First-principles data

monoclinic HfO2 (space group P21/c), Na on Hf's site, net spin 1 μB at charge -2 and 0 μB at charge -3
functional: HISS
remark: one charge is never the lowest (negative U); the host also self-traps holes; from an extrapolated curve; such barriers missed their lab check, and real ones can be far lower
classical capture barrier from the configuration-coordinate curves (hole capture at charge -3): 0.04 eV

α-quartz silica (space group P3221), Li_i, spin magnetic moments of 1 and 0 μB in charge states 0 and -1, respectively
functional: HISS
remark: one charge is never the lowest (negative U); one vibration describes it poorly; such barriers missed their lab check, and real ones can be far lower
classical capture barrier from the configuration-coordinate curves (electron capture at charge 0): 0.40 eV
Marcus capture barrier (electron capture at charge 0): 0.02 eV
Marcus capture barrier (hole capture at charge -1): 1.87 eV

IGZO (InGaZnO4) (space group P2/m), Os_Ga, cation-ordered structure, total magnetic moment 1 μB for q = +2 and 0 μB for q = +1
functional: HSE06
remark: the spin is unsure; such barriers missed their lab check, and real ones can be far lower
classical capture barrier from the configuration-coordinate curves (electron capture at charge +2): 0.00 eV
Marcus capture barrier (electron capture at charge +2): 0.00 eV
Marcus capture barrier (hole capture at charge +1): 0.30 eV

diamond cubic Si (space group Fd-3m), Au on Si's site next to interstitial H, net spin 1 μB at charge +1 and 2 μB at charge 0
functional: r2SCAN
remark: the spin is unsure; the carrier changes its orbital on the way; from an extrapolated curve; such barriers missed their lab check, and real ones can be far lower
classical capture barrier from the configuration-coordinate curves (electron capture at charge +1): 1.72 eV
classical capture barrier from the configuration-coordinate curves (hole capture at charge 0): 0.01 eV

beta-silicon nitride, C_Si-H_i associate, spin magnetic moments of 1 and 0 μB in charge states -2 and -3, respectively, metastable in charge state -2
functional: r2SCAN
remark: one charge is never the lowest (negative U); the carrier changes its orbital on the way; such barriers missed their lab check, and real ones can be far lower
classical capture barrier from the configuration-coordinate curves (electron capture at charge -2): 0.12 eV
Marcus capture barrier (electron capture at charge -2): 0.02 eV
Marcus capture barrier (hole capture at charge -3): 0.15 eV

alpha-alumina (space group R-3c), Pd_Al, spin magnetic moments of 1 and 2 μB in charge states 0 and -1, respectively
functional: r2SCAN
remark: the carrier changes its orbital on the way; such barriers missed their lab check, and real ones can be far lower
classical capture barrier from the configuration-coordinate curves (electron capture at charge 0): 1.31 eV
Marcus capture barrier (electron capture at charge 0): 1.58 eV
Marcus capture barrier (hole capture at charge -1): 0.54 eV

zinc-blende GaP (space group F-43m), Au on Ga's site, net spin 1 μB at charge -1 and 0 μB at charge -2
functional: HSE06
remark: from an extrapolated curve; such barriers missed their lab check, and real ones can be far lower
classical capture barrier from the configuration-coordinate curves (hole capture at charge -2): 1.34 eV

gallium nitride (GaN), V_Ga, spin magnetic moments of 1 and 0 μB in charge states -2 and -3, respectively
functional: HISS
remark: such barriers missed their lab check, and real ones can be far lower
classical capture barrier from the configuration-coordinate curves (electron capture at charge -2): 0.15 eV
Marcus capture barrier (electron capture at charge -2): 0.17 eV
Marcus capture barrier (hole capture at charge -3): 1.29 eV

4H-SiC (space group P63mc), vacancy of Si, on the quasi-cubic site of Si, net spin 2 μB at charge -2 and 1 μB at charge -3
functional: r2SCAN
remark: such barriers missed their lab check, and real ones can be far lower
classical capture barrier from the configuration-coordinate curves (electron capture at charge -2): 0.00 eV
Marcus capture barrier (electron capture at charge -2): 0.00 eV

diamond (carbon), F_C, spin magnetic moments of 2 and 1 μB in charge states -1 and -2, respectively
functional: DD-r2SCAN
remark: from an extrapolated curve; such barriers missed their lab check, and real ones can be far lower
classical capture barrier from the configuration-coordinate curves (electron capture at charge -1): 0.03 eV

β-Ga2O3 (space group C2/m), vacancy of O next to a vacancy of O, on the O site with 3 Ga neighbours at a mean 1.91 Å and the O site with 3 Ga neighbours at a mean 1.87 Å, net spin 0 μB at charge +2 and 1 μB at charge +1
functional: HISS
remark: one charge is never the lowest (negative U); the host also self-traps holes; such barriers missed their lab check, and real ones can be far lower
classical capture barrier from the configuration-coordinate curves (hole capture at charge +1): 2.03 eV

HZO (HfZrO4) (space group Pc), V_O, on the O sublattice with 2 Hf and 2 Zr neighbours, average bond length 2.19 Å, total magnetization 1 μB for q = -1 and 0 μB for q = -2
functional: r2SCAN
remark: one charge would lose its carrier to a band; such barriers missed their lab check, and real ones can be far lower
classical capture barrier from the configuration-coordinate curves (electron capture at charge -1): 0.16 eV

monoclinic zirconia (space group P21/c), Cr_Zr, spin magnetic moments of 1 and 2 μB in charge states +1 and 0, respectively
functional: DD-r2SCAN
remark: the host also self-traps holes; such barriers missed their lab check, and real ones can be far lower
classical capture barrier from the configuration-coordinate curves (hole capture at charge 0): 0.00 eV
Marcus capture barrier (hole capture at charge 0): 0.00 eV

bixbyite indium oxide (space group Ia-3), Cr_In, on In bonded to 6 O at 2.19 Å on average, magnetization 1 μB per cell at charge +2 and 2 μB per cell at charge +1
functional: DD-r2SCAN
remark: such barriers missed their lab check, and real ones can be far lower
classical capture barrier from the configuration-coordinate curves (electron capture at charge +2): 0.38 eV

germanium (Ge), Pt_Ge, spin magnetic moments of 1 and 0 μB in charge states -1 and -2, respectively
functional: r2SCAN
remark: the spin is unsure; one charge would lose its carrier to a band; such barriers missed their lab check, and real ones can be far lower
classical capture barrier from the configuration-coordinate curves (electron capture at charge -1): 0.16 eV
Marcus capture barrier (electron capture at charge -1): 0.14 eV
Marcus capture barrier (hole capture at charge -2): 1.25 eV

aluminum nitride (AlN), Sn_Al, spin magnetic moments of 1 and 0 μB in charge states 0 and -1, respectively
functional: r2SCAN
remark: one charge is never the lowest (negative U); such barriers missed their lab check, and real ones can be far lower
classical capture barrier from the configuration-coordinate curves (electron capture at charge 0): 0.01 eV
Marcus capture barrier (electron capture at charge 0): 0.00 eV
Marcus capture barrier (hole capture at charge -1): 1.32 eV